Calculated properties

DFT (r2SCAN) gives MoSi2-type HfPd2 a density of 12.87 g/cm^3, a decomposition energy ΔE_d (compound minus competing phases) of 9 meV atom⁻¹, an energy of cohesion of 5.67 eV/atom and a Fermi-level density of states of 0.58 per eV per atom.
DFT (r2SCAN) predicts that Pb7In16SnO40 (space group Fmm2, No. 42) has a density of 7.06 g/cm^3, a decomposition energy ΔE_d (compound minus competing phases) of 46 meV atom⁻¹ and an energy of cohesion of 4.22 eV/atom.
DFT (r2SCAN) gives NaBaYWO6 (space group F-43m, No. 216) a density of 6.14 g/cm^3, a decomposition energy ΔE_d (compound minus competing phases) of 43 meV atom⁻¹ and an energy of cohesion of 6.15 eV/atom.
r2SCAN+U gives Ba16Mn7ZrO32 (space group C2/m, No. 12) a density of 6.34 g/cm^3 and a decomposition energy ΔE_d (compound minus competing phases) of 20 meV atom⁻¹.
DFT (r2SCAN) predicts that alpha-Ga2O3 has a density of 6.46 g/cm^3, a decomposition energy ΔE_d (compound minus competing phases) of 18 meV atom⁻¹ and an energy of cohesion of 4.91 eV/atom. Measurements on it find a density of 6.44 g/cm³ (alpha). Measurements on Ga2O3 (C2/m) find a cohesive energy of 4.94 eV per atom (heats of formation).
DFT (r2SCAN) predicts that HfNb3C4 (space group Cmmm) has a density of 9.10 g/cm^3, a decomposition energy ΔE_d (compound minus competing phases) of 3 meV atom⁻¹, an energy of cohesion of 7.77 eV/atom and a Fermi-level density of states of 0.36 per eV per atom.
r2SCAN+U gives NaGdCu6O8 (space group Pm-3, No. 200) a density of 6.68 g/cm^3 and a decomposition energy ΔE_d (compound minus competing phases) of 20 meV atom⁻¹.
DFT (r2SCAN) predicts that CaSn(BO3)2 (space group R-3, No. 148) has a density of 4.17 g/cm^3, a decomposition energy ΔE_d (compound minus competing phases) of -16 meV atom⁻¹ and an energy of cohesion of 6.11 eV/atom. In experiments on it, the density is 4.189 g/cm³ (nordenskiöldine, X-ray density from cell).
vdW-DF-cx predicts that scheelite-type SrMoO4 (space group I41/a) has a density of 4.73 g/cm^3 and a decomposition energy ΔE_d (compound minus competing phases) of -223 meV atom⁻¹. In experiments on it, the density is 4.701 g/cm³ (tetragonal, 298 K).
DFT (r2SCAN) predicts that Li5MgPb3 (space group P3m1, No. 156) has a density of 5.89 g/cm^3, a decomposition energy ΔE_d (compound minus competing phases) of 44 meV atom⁻¹, an energy of cohesion of 2.31 eV/atom and a Fermi-level density of states of 0.25 per eV per atom.
DFT (r2SCAN) predicts that Li3LuCl6 (space group C2, No. 5) has a density of 3.13 g/cm^3, a decomposition energy ΔE_d (compound minus competing phases) of 4 meV atom⁻¹ and an energy of cohesion of 3.95 eV/atom.
DFT (r2SCAN) predicts that fcc Ag has a density of 10.34 g/cm^3, a decomposition energy ΔE_d (compound minus competing phases) of 4 meV atom⁻¹, an energy of cohesion of 2.86 eV/atom and a Fermi-level density of states of 0.26 per eV per atom. In the lab, Ag (Fm-3m) shows a density of 10.5 g/cm³ (bulk) and a cohesive energy of 284.6 kJ/mol (fcc).
DFT (r2SCAN) gives Ba4SrZr5O15 (space group R-3m, No. 166) a density of 6.00 g/cm^3, a decomposition energy ΔE_d (compound minus competing phases) of 11 meV atom⁻¹ and an energy of cohesion of 6.82 eV/atom.
DFT (r2SCAN) gives MgAlO(PO4) (space group P21/c, No. 14) a density of 2.72 g/cm^3, a decomposition energy ΔE_d (compound minus competing phases) of 0 meV atom⁻¹ and an energy of cohesion of 5.81 eV/atom. Measurements on MgAlO(PO4) (α, monoclinic) find a density of 2.708 g/cm³ (298 K, calculated from X-ray cell).
DFT (r2SCAN) predicts that Fe5Ir (space group Cmmm, No. 65) has a density of 10.53 g/cm^3, a decomposition energy ΔE_d (compound minus competing phases) of 7 meV atom⁻¹ and a Fermi-level density of states of 0.55 per eV per atom.
DFT (r2SCAN) predicts that Sc11Ga20NbO48 (space group F222, No. 22) has a density of 5.35 g/cm^3, a decomposition energy ΔE_d (compound minus competing phases) of 68 meV atom⁻¹ and an energy of cohesion of 5.70 eV/atom.